Calculated properties

Task: estimate the DFT (r2SCAN) result for the (100) surface of In2O2(TeO3) in P21/c.
Answer: IP 5.76 eV

Task: estimate the DFT (r2SCAN) result for the (001) surface of Sr₄CdO₅ in I4/m, #87.
Answer: IP 3.92 eV

Task: estimate the DFT (r2SCAN) result for the (010) surface of Zn2SnSiN4 in Pc.
Answer: IP 5.10 eV

Task: estimate the r2SCAN+rVV10 result for the (100) surface of In₂GeSe₄ in C2/m, #12.
Answer: IP 5.21 eV

Task: estimate the DFT (r2SCAN) result for the (101) surface of Zn₂SiSe₄ in I-42m, #121.
Answer: IP 6.04 eV

Q: What does DFT (r2SCAN) give for the (001) surface of RbNaS in P4/nmm, #129?
A: The IP is 2.92 eV.

Task: estimate the DFT (r2SCAN) result for the (010) surface of CsAsSe₂ in P2₁/c, #14.
Answer: IP 4.20 eV

Q: What does DFT (r2SCAN) give for the (010) surface of MgSiAsP in Cc, #9?
A: The IP is 5.60 eV.

Q: What does DFT (r2SCAN) give for the (100) surface of SnGe₄O₉ in C2, #5?
A: The IP is 6.34 eV.

Task: estimate the r2SCAN+U result for the (0001) surface of Mg₂Ni₂Ta₂O₉ in P-3c1, #165.
Answer: IP 5.86 eV

Task: estimate the DFT (r2SCAN) result for the (100) surface of CaTi₃O₇ in Pnma, #62.
Answer: IP 5.32 eV

Q: What does r2SCAN+rVV10 give for the (001) surface of stannite Ag₂CdSnS₄?
A: The IP is 5.53 eV.

Task: estimate the r2SCAN+rVV10 result for the (010) surface of CsLaCdTe3 in Cmcm.
Answer: IP 3.35 eV

Task: estimate the DFT (r2SCAN) result for the (0001) surface of Sr₃CoN₃ in P6₃/m, #176.
Answer: IP 2.58 eV

Q: What does r2SCAN+rVV10 give for the (100) surface of K2Cu2ZrTe4 in Fmm2?
A: The IP is 3.74 eV.

Q: What does DFT (r2SCAN) give for the (01-12) surface of molybdenum trifluoride (MoF₃) in R-3c, #167?
A: The IP is 5.92 eV.